Computed values

crystal, symmetry, case, theory, remark, result
(0001) face of β-Si3N4 bearing 6.0 NH2 and 6.0 NH per 100 Å², -, "reaction Al-N-H* + AlMe3 → Al-N-AlMe2* + CH4 (next cycle's ligand exchange; following N-H* + AlMe3 → N-AlMe2* + CH4 and then N-AlMe2* + NH3 → N-AlMe(NH2)* + CH4 and then N-AlMe(NH2)* + NH3 → N-Al(NH2)2* + CH4; the grafted Al is bonded to one N and two NH2 of the surface), 1.50 nm² cell", r2SCAN+rVV10, other bonds change too, new Al-N bond length in the product 1.95 Å
an O vacancy with added 2 H near the interface of monoclinic HfO2(001) on amorphous SiO2, -, 5.9 Å into the monoclinic HfO2 from interface 1, HSE06 hybrid DFT, one site in one model; a metastable level; an unsure charge correction; its depth differs with its charge; this method missed its lab check, trap level Et(-3/-4) above EV of monoclinic HfO2 5.59 eV
Ga-Zn-O in the amorphous phase (Ga:Zn at. ratio 1:1), -, "O atom (bonded to 1 Ga and 3 Zn; 3.08 Å from the defect) at an O vacancy with one H 2.5 Å away (charge -1; as H on metal; the missing O was bonded to 1 Ga and 2 Zn; the metals nearest to the vacant site are Ga at 1.6 Å, Zn at 1.7 Å, Zn at 2.2 Å, Ga at 2.9 Å and Ga at 3.3 Å)", HSE06 on r2SCAN geometries, such values missed their lab check; a learned potential made the glass; metals trap two of the electrons, C_Q (e²qQ/h) of ¹⁷O 1.95 MHz
amine-functionalized monoclinic HfO2(001) bearing 3.8 bridging NH2 and 3.8 bridging OH groups per square nanometer, -, "surface N atom (bonded to 2 H and Hf, and to C of the adsorbate; 0.7 Å above the adsorbate-free surface's top heavy atom) beside intact adsorbed hexafluoroacetylacetone (enol), coverage 0.95 per nm²", HSE06 ΔSCF on r2SCAN+rVV10 geometries, "its lab check passed, but had no case like this; the surface is metastable, as it has a lower form; at best metastable, as a reacted form is lower; a bond of the surface opens", "N 1s BE (vs. E_vac of the adsorbate-free surface, one-point calibration to experiment) 404.34 eV"
Pd2Al3, P-3m1, "D513 structure, in shear on (11-20) along [0001], other stresses relaxed", r2SCAN meta-GGA, "the indices depend on the axes' setting, which may be turned 180° about c from the usual one", shear component of the Cauchy stress at an imposed shear strain of 1.4% 1.02 GPa; shear component of the Cauchy stress at an imposed shear strain of 3.5% 2.52 GPa; shear component of the Cauchy stress at an imposed shear strain of 7% 4.85 GPa; shear component of the Cauchy stress at an imposed shear strain of 10.5% 6.99 GPa; shear component of the Cauchy stress at an imposed shear strain of 14% 8.59 GPa; shear component of the Cauchy stress at an imposed shear strain of 17.5% 9.44 GPa
"F2/monolayer WS2, freestanding", -, "coverage 0.72 per nm², intact", RPBE-D3//r2SCAN+rVV10, "not checked against measurements; at best metastable, as a reacted form is lower in r2SCAN+rVV10", adsorption energy (negative if bound) -0.07 eV
In2O3 monolayer in the α-In2Se3 structural family, -, "relaxed from a polar start, fourfold metal below and sixfold above", HSE06 on r2SCAN+rVV10 geometries, not checked against measurements; the polar form has no barrier to reversal; another form is lower than the polar one, calculated band-gap energy 1.37 eV
Si–O bond cleavage in SiF3-OSn(OH)3 (tin silicate cluster model) by HF with H3O⁺ in aqueous solution, -, "3 further explicit waters, etchant at 1 mol/L, its parts already together, associative path", PBE0-D3(BJ)/SMD//B3LYP-D4, "this method missed its lab check; includes the metal's uptake of water; the metal may hold too few waters; forms with a further bridge, which can be much lower, were left out", "Int3 adduct free energy vs. free reactants (25 °C) -48.5 kJ/mol; Gibbs free energy of TS4 (Si–O cleavage and H transfer) relative to the separated reactants at 25 °C -19.3 kJ/mol; relative Gibbs energy of the post-reaction complex (25 °C, separated reactants as zero) -37.2 kJ/mol"
VSi2, P6222, "interstitial N, most stable site, N next to 2 Si and 3 V, N taken from NH3 with release of H2", RPBE on rescaled r2SCAN geometries, not checked against measurements, solution energy E_sol excluding zero-point energy 2.93 eV; heat of solution with the ZPE correction calculated in r2SCAN 2.54 eV
wurtzite AlN, P63mc, "Tc on Al's site, charge +2, spin 1, about C3v symmetry", HSE06 hybrid DFT, -, net unpaired spin on all aluminum atoms combined 0.12 electrons; net unpaired spin on all nitrogen atoms combined 0.40 electrons; net unpaired spin on all technetium atoms combined 1.48 electrons
bare ruthenium (0001) substrate, -, "band of the skeletal bend at N bonded to two C and two Ru (mixed with the rock of CH3 bonded to N; symmetric Ru-N stretch of N bonded to two C and two Ru; the highest in wavenumber of 3 such; one mode per cell) at the reacting site before the step NMe2* → MeN=CH2* + H* (earlier: NMe2 is adsorbed alone), 1.0 nm² cell", r2SCAN+rVV10, not checked against measurements, surface-normal component of the infrared intensity per cell 0.1 km/mol
diamond cubic Si, Fd-3m, "interstitial Co, charge 0, spin 1/2, about D3d symmetry, nucleus: Co with 6 Si at 2.33 Å, part of the defect and with the most spin", DD-PBE0 on HSE06 geometries, not checked against measurements; not HSE06's ground state, quadrupolar coupling constant CQ of ⁵⁹Co 200 MHz
AuAl2, Fm-3m, "free-standing 0.69 nm thick (111) film, 6 atomic layers, both faces Al-terminated and cut 0.87 Å above the next Au layer, 300 K, current along [10-1]", r2SCAN meta-GGA, not checked against measurements, ballistic conductance per unit width at E − EF = -0.2 eV 6.77 G₀/nm; ballistic conductance per unit width at E − EF = -0.1 eV 6.23 G₀/nm; ballistic conductance per unit width at E − EF = +0.1 eV 7.80 G₀/nm; ballistic conductance per unit width at E − EF = +0.2 eV 6.83 G₀/nm
Ga2O3 with an amorphous structure, -, "O atom (bonded to 3 Ga at 1.82 to 2.09 Å) (the higher in coupling of 2 such), defect-free, quenched sample 6", r2SCAN meta-GGA, such values missed their lab check; a learned potential made the glass, C_Q (e²qQ/h) of ¹⁷O 5.61 MHz; asymmetry ηQ of the quadrupole coupling tensor 0.33
reaction Ru(C6H6)(chd)* → Ru(C6H6)* + chd* on Al-terminated RuAl(100) precovered with 22.3 Ru per nm², -, "1.61 nm² cell, chd: 1,3-cyclohexadiene", rev-vdW-DF2, "this method missed its lab check on clean surfaces' barriers; the search may have missed a lower arrangement of the layer; no saddle, and the path may rise further", E_max(proposed path) − E(gas-phase reactant) -5.18 eV
"WF6 adsorbed on 4H-SiC(000-1), with one H on each top C atom", -, "coverage 1.02 per nm², intact", rev-vdW-DF2//r2SCAN+rVV10, "not checked against measurements; the gap nearly closes, so it's sensitive to the cell and method", adsorption energy (negative if bound) -0.40 eV
surface obtained by adding 4.8 Br atoms per nm² to bare Al(111), -, "recoil ejection of AlBr from the surface, kick along the outward normal to the group AlBr as a whole with ligands that it shared with its neighbours, which has 7 Al-Al and 1 Br-Al bonds to the surface and whose Al lies 3.38 Å below the highest atom, 0.83 nm² cell at 0 K", r2SCAN molecular dynamics, this method missed its lab check on differences between elements' cohesive energies; it passes close to another atom; the threshold for a recoil of one of its atoms alone could be quite different, threshold recoil energy 3.20 eV; threshold recoil energy as a multiple of the removal energy without relaxation 1.13
zinc-blende GaAs, F-43m, "interstitial Ti, charge +2, spin 1, about C3v symmetry, nucleus: Ti with 4 Ga at 2.66 to 2.71 Å and 6 As at 2.79 to 2.87 Å, part of the defect and with the most spin", r2SCAN on HSE06 geometries, "transition-metal guests' couplings missed their lab check; much of the isotropic part may be the PAW potential's error; the orbital term is left out, and may be large; in a test radical the isotropic part was over 25% off the all-electron value", ⁴⁷Ti isotropic hyperfine coupling constant -0.23 MHz
adsorbed Al(C2H5)I splitting into adsorbed AlI and C2H5 on θ-CuAl2(101) (Al/Cu-terminated), -, -, RPBE//rev-vdW-DF2, this method puts whole depositions too far uphill, "surface reaction energy ΔE, each adsorbate in its own cell 0.00 eV"
"conversion of 3 gaseous MoBr4, 13 gaseous SiCl4 and 8 gaseous H2 into solid Mo3Si, 12 gaseous SiBrCl3 and 16 gaseous HCl", -, -, r2SCAN+rVV10//rev-vdW-DF2, "this method missed its lab check, putting depositions too far uphill", electronic energy of reaction 6.13 eV; ΔG at 200 °C with each gas at 1 bar 2.87 eV; ΔG at 300 °C with each gas at 1 bar 2.18 eV; ΔG at 400 °C with each gas at 1 bar 1.49 eV
decomposition of adsorbed RhO(acac) to adsorbed Rh(acac) and an adsorbed O atom on Rh(100), -, acac: acetylacetonate, optB88-vdW//rev-vdW-DF2, the same calculation in rev-vdW-DF2 missed its lab check, forward activation barrier from the adsorbed reactant 0.60 eV
"SiH2I2 on PtSi(011) (axes b < a < c), Si termination, precovered with 6.3 I per nm²", -, 1.58 nm² cell, r2SCAN+rVV10//rev-vdW-DF2, the same calculation in rev-vdW-DF2 missed its lab check on clean surfaces; the surface itself rearranges; it binds differently on the clean surface, change in adsorption energy relative to the clean surface (positive = weaker binding) 0.12 eV
"In-Ga-Zn oxide (amorphous, 2:1:2 metal atomic ratio)", -, "Ga atom (bonded to 5 O; 3.38 Å from the defect) at an O vacancy holding two H (charge +2; as one H on metal and a hydroxyl; the missing O was bonded to 2 In and 1 Zn; nearest metals In at 1.8 Å, Zn at 2.5 Å, Zn at 2.7 Å, In at 2.8 Å and Zn at 3.2 Å)", HSE06 on r2SCAN geometries, such values missed their lab check; a learned potential made the glass; the structure isn't a minimum in HSE06; includes a lasting rearrangement of the glass, C_Q(⁷¹Ga) 18.7 MHz
CuAu-ordered GaAlAs2, P-4m2, "Nb_Al, an ordered alloy, with the pure elements as reservoirs", r2SCAN with HSE06 band edges, not checked against measurements, formation energy ΔEf with the Fermi level at the center of the bandgap 2.05 eV; ground-state defect charge for EF − EV = Eg/2 0.00 e